Q: What does r²SCAN with HSE06 band edges give for Al substituting for Si in monoclinic Ba1 N10 Si7 [Pc] (site 2a: 0.11 0.38 0.36) (remark: further charges may be stable)?
A: The unpaired electrons (charge 0) is 1 and the unpaired electrons (charge -1) is 0.00.

Q: What does r²SCAN with HSE06 band edges give for Al vacancy in GaAl4P5 [Imm2] (site 4d at 0 0.4 0, in the growth that favours it most) (remark: further charges may be stable)?
A: The formation energy with Fermi level in mid gap is 3.59 eV.

Q: What does hybrid DFT (HSE06) give for W substituting for Hf neighboring a Zr vacancy defect in monoclinic HfZrO₄ (hafnium zirconate) [Pc] (atomically ordered alloy) (remark: the host may rearrange around W_Hf–v_Zr(+1); a level of W_Hf–v_Zr may be missing)?
A: The transition level above valence band (+1/0) is 1.55 eV and the transition level below conduction band (+1/0) is 4.04 eV.

Q: What does DD-RSH-CAM give for Ge substituting for Sb in orthorhombic diantimony triselenide [Pnma] (crystallographic site 4c, frac. coords. [0.36, 0.25, 0.96])?
A: The transition level above valence band (+1/-1) is 0.56 eV and the transition level below conduction band (+1/-1) is 0.83 eV.

Task: estimate the r²SCAN with HSE06 band edges result for interstitial F in LaSeF [P63/mmc].
Answer: transition level above valence band (0/-1) 0.92 eV and transition level below conduction band (0/-1) 1.71 eV

Q: What does DFT (r2SCAN) give for a cubic Gd4 Mg1 Rh1(111) slab [F4̄3m] (top layer 3 Gd, then Mg₃Rh)?
A: The work function is 3.40 eV.

Task: estimate the DFT (r2SCAN) result for the (001) surface of L10 VIr [P4/mmm] (ending in V over Ir).
Answer: work function 4.28 eV

Q: What does DFT (r2SCAN) give for a single aluminum impurity atom in tetragonal Ba2 Mn3 O2 Sb2 [I4/mmm] (remark: it replaces Mn; with a chemical potential of -0.07 eV for the replaced atom)?
A: The heat of solution from its element is -1.11 eV.

Task: estimate the DFT (r2SCAN) result for a hexagonal Cr1 Nb3 S6(0001) slab [P6₃22] (top layer half a layer of Cr, then 3 S).
Answer: tensile surface stress averaged over directions -0.5 N/m

Q: What does r²SCAN with HSE06 band edges give for Rh on Zn's site in wurtzite ZnO [P63mc] (in the growth that favours it most)?
A: The formation energy with Fermi level in mid gap is 2.12 eV.

Task: estimate the DFT (r2SCAN) result for the (110) surface of CuCo4GaS8 [F-43m] (ending in half a plane of S over CuCo2GaS4, from the bulk band edges).
Answer: electron affinity 5.32 eV

Task: estimate the DFT (r2SCAN) result for Si substituting for Hf neighboring the N interstitial in monoclinic hafnium(IV) oxide [P2₁/c].
Answer: metastable transition level above valence band (+5/+4) -0.03 eV, metastable transition level above valence band (+4/+3) -0.60 eV, metastable transition level above valence band (+1/0) 1.94 eV, metastable transition level above valence band (0/-1) 1.70 eV and metastable transition level above valence band (-1/-2) 3.95 eV

Q: What does DFT (r2SCAN) give for rhombohedral Ca3 Co1 O6 Rh1 [R3̄c]?
A: The site moments (Co) is 2.72 μB, the site moments (Rh) is 0.36 μB and the site moments (O) is 0.12 μB.
Experimentally, Ca3 Co1 O6 Rh1 (R-3c) has an ordered moment of 3.7 μB (for Co, along c, ordered trigonal prismatic Co site, neutron diffraction).

Q: What does PBE0 give for N substituting for O neighboring Zn substituting for Ga in beta-gallium sesquioxide (remark: N_O–Zn_Ga(+1) is lower with its parts further apart; N_O–Zn_Ga(+1) has rearranged away from the named sites; the host may rearrange around N_O–Zn_Ga(+1))?
A: The transition level above valence band (+2/+1) is 1.83 eV and the transition level above valence band (+1/0) is 2.13 eV.

Q: What does r²SCAN with HSE06 band edges give for an O interstitial in beta-K2SO4-type dibarium silicate (remark: further charges may be stable)?
A: The transition level above valence band (+1/0) is 1.12 eV, the transition level below conduction band (+1/0) is 5.30 eV, the transition level above valence band (0/-2) is 2.95 eV and the transition level below conduction band (0/-2) is 3.47 eV.

Q: What does r²SCAN with HSE06 band edges give for Nd substituting for Zr in tetragonal Hf1 O8 Zr3 [I4̄2m] (Wyckoff site 2b, x = 0, y = 0, z = 0.5, growth conditions minimizing the defect formation energy)?
A: The formation energy with Fermi level in mid gap is 0.08 eV.

Task: estimate the r²SCAN+rVV10 with HSE06 band edges result for a Br vacancy defect in tetragonal Br5 Rb1 Sn2 [I4/mcm] (16l site at (0.16, 0.66, 0.36)).
Answer: unpaired electrons (charge +1) 0.00, unpaired electrons (charge 0) 1 and unpaired electrons (charge -1) 0.00

Q: What does r²SCAN+rVV10 give for a neutral As vacancy defect in rhombohedral As1 Hg1 Sb1 [R3m] (As-rich limit)?
A: The unrelaxed formation energy is 1.36 eV.

Task: estimate the DFT (r2SCAN) result for a rock salt thulium monoarsenide(110) slab [Fm3̄m] (top layer TmAs, then TmAs).
Answer: outer atoms move out from slab middle (Tm) -0.21 Å and outer atoms move out from slab middle (As) 0.09 Å

Q: What does DFT (r2SCAN) give for Aurivillius-phase SrBi2Ta2O9 [Cmc21]?
A: The nearest neighbours (Ta–O) is 1.88 Å, the nearest neighbours (Bi–O) is 2.16 Å and the nearest neighbours (Sr–O) is 2.53 Å.

Task: estimate the r²SCAN+rVV10 result for a monoclinic As1 Au2 Ba1 Sb1(100) slab [P2₁/m] (top layer Au, then BaAuAs).
Answer: work function 3.98 eV

Task: estimate the hybrid DFT (HSE06) result for O substituting for P neighboring a P vacancy defect in GaP (gallium monophosphide) (remark: the host may rearrange around O_P–v_P(+2); O_P–v_P can rearrange into a lower defect; shallow levels aren't counted).
Answer: highest stable charge 2 e

Q: What does r²SCAN with HSE06 band edges give for Mg on Y's site in γ-Y2Si2O7 [P21/c] (remark: further charges may be stable)?
A: The emission width at 300 K (electron capture at charge 0) is 0.81 eV.

Task: estimate the DFT (r2SCAN) result for a hexagonal Ge1 Pd1 Sc1(101̄0) slab [P6̄2m] (top layer Ge1 Pd1 Sc1, then Pd).
Answer: work function 4.08 eV

Q: What does hybrid DFT (HSE06) give for As on S's site in Ag3PS4 [Pmn21] (site 4b at 0.22 0.66 0.57)?
A: The transition level above valence band (+1/0) is 0.15 eV, the transition level below conduction band (+1/0) is 2.09 eV, the transition level above valence band (0/-1) is 1.06 eV and the transition level below conduction band (0/-1) is 1.18 eV.

Q: What does DFT (r2SCAN) give for a (101) slab of omeiite (OsAs₂) [Pnnm] (top layer As, then Os)?
A: The surface energy is 1.50 J/m².

Task: estimate the r²SCAN+rVV10 result for the (0001) surface of Fe3GeTe2 [P63/mmc] (ending in Te over Fe).
Answer: work function 4.63 eV

Task: estimate the r²SCAN with HSE06 band edges result for a Be vacancy defect in tetragonal Al2 Be1 N4 Si1 [I4̄2m].
Answer: unpaired electrons (charge -1) 1 and unpaired electrons (charge -2) 0.00

Task: estimate the r²SCAN with HSE06 band edges result for an O vacancy defect in triclinic Ba2 Bi1 O4 [P1] (1a site, fractional coordinates 0.66, 0.68, 0.86, growth limit where the defect forms most readily) (remark: further charges may be stable).
Answer: formation energy with Fermi level at valence band top (charge 0) 0.91 eV and formation energy with Fermi level at valence band top (charge -2) 2.12 eV

Q: What does DFT (r2SCAN) give for a monoclinic K1 Se8 Ti5(100) slab [C2/m] (top layer Se, then Ti)?
A: The tensile surface stress averaged over directions is 0.6 N/m.

Q: What does hybrid DFT (HSE06) give for an orthorhombic Ag1 In1 S1 Se1(101) slab [I2₁2₁2₁] (top layer Se, then In, from the bulk band edges)?
A: The electron affinity is 4.93 eV.

Task: estimate the hybrid DFT (HSE06) result for a rhombohedral Mg2 S1 Se1(101̄7) slab [R3̄m] (top layer half a layer of Se, then Mg, from the bulk band edges).
Answer: electron affinity 3.07 eV